Computed values

When N on O's site near the interface of Al2O3 on Al0.25Ga0.75N(0001) (1.0 Å into the amorphous Al2O3 from interface 1, the Ga face, (0001), of Al0.25Ga0.75N against Al2O3, at a site bonded to 2 Al + 1 Ga) is calculated with TASK (remark: one site in one model; the same calculation in HSE06 missed its lab check), the 0/-1 CTL relative to the Al$_{0.25}$Ga$_{0.75}$N VBM is 1.84 eV.
When the reaction Si-C + CH3OH → Si-OCH3 + H-C of one molecule with one Si-C bond in bridged organosilica glass (SiCOH) with 25% CH$_{2}$ and 75% O bridges (simulated as Si$_{32}$C$_{16}$O$_{48}$H$_{32}$) (one typical bond, r = 1.86 Å, θ(Si–C–X) = 108°/110°/118°, nearest neighbors of attacked Si: 2 O and 2 C, of leaving C: 2 H and 2 Si) is calculated with r2SCAN on r2SCAN+rVV10 geometries (remark: the same calculation in r2SCAN+rVV10 missed its lab check on reaction energies; the glass is a bond-switching model), the ΔE$_{r}$ with respect to the isolated gas molecule and the empty glass host (exothermic if < 0) is -0.09 eV.
We ran binary-encounter-Bethe (BEB) theory on Hartree-Fock orbitals with an ωB97M-V threshold on gaseous SnMe2(OH)2 (name: dihydroxodimethyltin) (remark: this method missed its lab check) and found that its peak electron-impact TICS is 12.6 Å².
We ran LAK on r2SCAN+rVV10 geometries on Hf-substituted 2H-MoTe$_{2}$ (P63/mmc, 4.17% of Mo replaced, N_Hf = 5.4×10²⁰ cm⁻³) (bulk, supercell with neutral dopants, fixed undoped r2SCAN+rVV10 lattice, Wyckoff site symmetry mm2, spin-orbit coupling omitted) (remark: not checked against measurements; another form is close in energy, and other methods may prefer it) and found that its theoretical mean energy of the in-gap dopant band (majority spin, VBM = 0) is 0.71 eV, its theoretical in-gap impurity band minimum above the VBM (majority spin) is 0.54 eV, its theoretical energy from the top of the valence band to the top of the majority-spin impurity band within the bandgap is 0.80 eV, its majority-spin in-gap impurity band (IB) filling factor is 0.0 %, its percentage hafnium character of the dopant-induced in-gap band in the majority spin channel is 1 % and its weight on the first coordination shell of Hf of the majority-spin impurity band (IB) within the bandgap is 6 %.